Simulation summary

With GW (G₀W₀@r2SCAN), we obtain for Ca2Hf3O8 [C2/m] a calculated Eg^dir of 6.594 eV. With HSE06, we obtain for a neutral Pd vacancy (site 1 of 3) in Pd5Sn [Cmmm] (36-atom simulation cell) a DOS within ~0.4 eV of EF of 0.405 states/eV per atom. Calculations on a neutral Ga vacancy (4-fold site) in Ca2Pd4Ga3Sn [P-4m2] (30-atom cell, from the pure elements) with r2SCAN yield an energy of formation of 1.29 eV. Calculations on the Zr2Pt2Ga (100) surface [C2/c] (4.4 Å thick layer) with HSEsol yield an electron work function of 3.60 eV. Calculations on neutral antisite Nb on the Al sublattice (site 1 of 4) in NbMoCoAl9 [P312] (36-atom simulation cell) with MS0 (remark: doubtful) yield a total spin magnetic moment of the cell of 3.468 μ_B. Calculations on IrCoGe2 [P4/mmm] with PBEsol+DMFT yield a maximum dynamically screened moment of a d shell in the paramagnetic state of 0.258 μ_B, a maximum equal-time d-shell moment of 1.354 μ_B and a m*/m_band of 1.254. Calculations on a (001) film of ScVSb (about 13 Å thick (on the ordered crystal's own axes)) with HSE12s yield a calculated band gap Eg of 0.00 eV. Calculations on the Ti3Ge2 (100) surface [P4/mbm] (6.7 Å thick layer) with PBEsol yield an electron work function of 4.00 eV. Calculations on WC-type ruthenium monoboride with PBEsol+DMFT yield a maximum dynamically screened moment of a d shell in the paramagnetic state of 0.049 μ_B, a maximum equal-time d-shell moment of 1.508 μ_B and a m*/m_band of 1.127. With MS1, we obtain for the YAuSi (11-20) surface [P-6m2] (4.3 Å thick layer) an electron work function of 3.83 eV. With r2SCAN, we obtain for a Cl-for-Te substitution (site 2 of 5) in Hg7Se2Te5 [P1] (1 out of 10) (remark: doubtful: the cells may differ in a second way, such as a distortion that only some of them made, so their differences needn't come from the stated change) an avg. dopant–NN distance (4 neighbors) of 3.093 Å. With LDA, we obtain for the BaMgZnGa2 (100) surface [I-4m2] (9.1 Å thick layer) (remark: doubtful: it includes the strain energy of another functional's geometry) a γ_surf of 0.90 J/m². With PET-OMat-S+D3(BJ) (machine-learned potential), we obtain for a Pb-for-Al substitution in a sheet of aluminum chloride (1 out of 8) a ΔE_sub of 3.27 eV. Calculations on the Sr5Au4Ge (110) surface [P4/mmm] (10.6 Å thick layer) with HSE06 (remark: doubtful: it includes the strain energy of another functional's geometry) yield a γ_surf of 0.51 J/m². With PBEsol, we obtain for the Rh2Si (100) surface [Pnma] (5.4 Å thick layer) a DOS within ~0.2 eV of EF of 0.820 states/eV per atom. Calculations on the (110) surface of InSn3Se4 [P4/mmm] (5.9 Å film) with r2SCAN yield a mean nearest-neighbor separation of 2.713 Å, a distance between the top and bottom atomic planes of the slab of 3.081 Å and a minimum interatomic distance of 2.667 Å.